## first transition state in the aqueous cleavage of the Zn-O bond of Zn(OH)(H2O)2-OIn(OH)2(H2O) (a cluster model of an oxide of In, Ga, Zn or Sn, such as IGZO or ITO) by HCl, 3 further explicit waters, etchant at 1 mol/L, its parts already together, a path on which the metal first binds the new group; at this point: Zn-Cl forms
ωB97M-V/SMD//B3LYP-D4 results
Zn-Cl Wiberg bond order (forming bond): 0.07